Calculated properties

Within PBEsol, substitutional Ga on the Fe site (Ga_Fe) in B2 iron monosilicide (1 in 16) is found to have an electronic DOS in a window of about ±0.4 eV centered on the Fermi energy of 0.651 states/eV per atom.
Within TM, monoclinic Ti₈Al₃ (C2/m, #12) is found to have an electronic DOS in a window of about ±0.4 eV centered on the Fermi energy of 1.064 states/eV per atom.
A neutral Gd-on-Cu antisite in GdCu2O4 (I41/a) (28-atom cell) was studied in r2SCAN, where its electronic DOS in a window of about ±0.4 eV centered on the Fermi energy equals 0.189 states/eV per atom, its electron spin polarization in an energy window around EF equals 87.91 %, its total magnetization of the cell equals 39 μB and its maximum spin magnetic moment on a single atom equals 6.941 μB.
Within PBEsol+SOC, tetragonal Co₂CuAl₂ (I4/mmm, #139) is found to have an electronic DOS in a window of about ±0.4 eV centered on the Fermi energy of 0.739 states/eV per atom, a maximum spin magnetic moment on a single atom of 1.206 μB and a magnitude of the largest atomic orbital magnetic moment of 0.043 μB.
Substitutional N on the O site (N_O) in cubic YCu₆O₈ (Fm3̄m, #225) (1 in 32) was studied in HSE06, where its electronic DOS in a window of about ±0.4 eV centered on the Fermi energy equals 0.326 states/eV per atom.
monoclinic InGa₂AlP₂N₂ (P2, #3) was studied in WC, where its electronic DOS in a window of about ±0.4 eV centered on the Fermi energy equals 0.087 states/eV per atom.
monoclinic La₆IrRhO₁₄ (C2/m, #12) was studied in BLYP, where its electronic DOS in a window of about ±0.4 eV centered on the Fermi energy equals 0.438 states/eV per atom, its electron spin polarization in an energy window around EF equals -22.15 % and its maximum spin magnetic moment on a single atom equals 1.069 μB.
Within MS0, a neutral Mg-on-Rh antisite in Mg6RhPt (C2/m) (32-atom cell) is found to have an electronic DOS in a window of about ±0.4 eV centered on the Fermi energy of 0.338 states/eV per atom.
A neutral Cu antisite on the Pd site (Cu_Pd) (site 2 of 2) in orthorhombic Pd₃Cu₃Sn₂ (Pmm2, #25) (32-atom cell) was studied in r2SCAN+SOC, where its electronic DOS in a window of about ±0.4 eV centered on the Fermi energy equals 0.341 states/eV per atom.
VPd3 (Pm-3m) was studied in PBEsol, where its electronic DOS in a window of about ±0.4 eV centered on the Fermi energy equals 1.000 states/eV per atom, its electron spin polarization in an energy window around EF equals 76.40 % and its maximum spin magnetic moment on a single atom equals 1.314 μB.
Substitutional Cu on the Rh site (Cu_Rh) in L12 NbRh₃ (4.17% Cu) was studied in r2SCAN+D3(BJ)-ATM, where its electronic DOS in a window of about ±0.4 eV centered on the Fermi energy equals 0.610 states/eV per atom.
trigonal TaMo₃S₃Se₅ (P3m1, #156) was studied in LDA, where its electronic DOS in a window of about ±0.4 eV centered on the Fermi energy equals 0.234 states/eV per atom.
Within HSE06, substitutional Ga on the Zn site (Ga_Zn) (8-fold site) in hexagonal YNiZn₄ (P6̄m2, #187) (4.17% Ga) is found to have an electronic DOS in a window of about ±0.4 eV centered on the Fermi energy of 0.400 states/eV per atom.
Within LDA, trigonal ZnC (P3̄m1, #164) is found to have an electronic DOS in a window of about ±0.4 eV centered on the Fermi energy of 0.131 states/eV per atom.
Substitutional Mo on the Nb site (Mo_Nb) in monoclinic PdNb₂S₆ (C2/m, #12) (1 in 6) was studied in r2SCAN, where its electronic DOS in a window of about ±0.4 eV centered on the Fermi energy equals 0.186 states/eV per atom.
Within r2SCAN+D3(BJ)-ATM, Zr2TiGaC (Cmcm) is found to have an electronic DOS in a window of about ±0.4 eV centered on the Fermi energy of 0.696 states/eV per atom and a ΔH_mix relative to Ti₃GaC (Cmcm) and Zr₃GaC (Cmcm) of 48.51 meV atom⁻¹.
Within HSE12s, tetragonal V₂Ir₃Al (P4/mmm, #123) is found to have an electronic DOS in a window of about ±0.4 eV centered on the Fermi energy of 0.567 states/eV per atom.
ZrTi5Sn2 (Pmm2) was studied in PBEsol, where its electronic DOS in a window of about ±0.4 eV centered on the Fermi energy equals 1.092 states/eV per atom and its ΔH_mix relative to Ti₃Sn (Pmmn) and Zr₃Sn (Pmmn) equals 28.42 meV atom⁻¹.
Within PBEsol, tetragonal Au₂In₃Sb (P4̄m2, #115) is found to have an electronic DOS in a window of about ±0.4 eV centered on the Fermi energy of 0.371 states/eV per atom.
Within r2SCAN+SOC, MgRh4Al3 (P4/mmm) is found to have an electronic DOS in a window of about ±0.4 eV centered on the Fermi energy of 0.173 states/eV per atom.
Substitutional Ti on the Si site (Ti_Si) in 1T-silicon ditelluride (1 in 9) was studied in rev-vdW-DF2, where its electronic DOS in a window of about ±0.4 eV centered on the Fermi energy equals 0.540 states/eV per atom.
Within r2SCAN+rVV10, substitutional N on the O site (N_O) in rhombohedral double perovskite Ba₂LaIrO₆ (1 in 18) is found to have an electronic DOS in a window of about ±0.4 eV centered on the Fermi energy of 0.318 states/eV per atom, an electron spin polarization in an energy window around EF of -39.10 %, a total magnetization of the cell of 5.551 μB and a maximum spin magnetic moment on a single atom of 1.064 μB.
Within PBEsol+SOC, D022 TaAl3 (I4/mmm) is found to have an electronic DOS in a window of about ±0.4 eV centered on the Fermi energy of 0.192 states/eV per atom.
orthorhombic TaW₃Se₈ (Pmm2, #25) was studied in rev-vdW-DF2, where its electronic DOS in a window of about ±0.4 eV centered on the Fermi energy equals 0.318 states/eV per atom.
A neutral Cu vacancy in PdCu4Sb (F-43m) (24-atom cell) was studied in r2SCAN, where its electronic DOS in a window of about ±0.4 eV centered on the Fermi energy equals 0.418 states/eV per atom.
A neutral vacancy on the Co sublattice (V_Co) in monoclinic CoNi₃Ge₄ (Pm, #6) (32-atom cell) was studied in LDA, where its electronic DOS in a window of about ±0.4 eV centered on the Fermi energy equals 0.360 states/eV per atom.
A neutral vacancy on the Sn sublattice (V_Sn) (4-fold site) in tetragonal Ba₂ScPd₄Sn₃ (P4̄m2, #115) (30-atom cell) was studied in PBEsol, where its electronic DOS in a window of about ±0.4 eV centered on the Fermi energy equals 0.655 states/eV per atom.
A neutral vacancy on the Mg sublattice (V_Mg) (next to 6 Mg and 6 Sc) in tetragonal Mg₅Sc₄ (I4/mmm, #139) (27-atom cell) was studied in HSE06 (remark: doubtful: the average over energy may be far from the value at the Fermi level itself, and can even change the other way), where its electronic DOS in a window of about ±0.4 eV centered on the Fermi energy equals 0.700 states/eV per atom.
Within HSE06, Pt2Si3 (P63/mmc) is found to have an electronic DOS in a window of about ±0.4 eV centered on the Fermi energy of 0.193 states/eV per atom.
Substitutional In on the Si site (In_Si) in trigonal Sc₃Zn₄Si₂ (P31m, #157) (1 in 6) was studied in optB88-vdW, where its electronic DOS in a window of about ±0.4 eV centered on the Fermi energy equals 0.359 states/eV per atom.
Within r2SCAN, triclinic Ca₅Pt₂ (P1̄, #2) is found to have an electronic DOS in a window of about ±0.4 eV centered on the Fermi energy of 0.521 states/eV per atom.
rhombohedral CaGe₂P₂ (R3̄m, #166) was studied in HISS, where its electronic DOS in a window of about ±0.4 eV centered on the Fermi energy equals 0.069 states/eV per atom.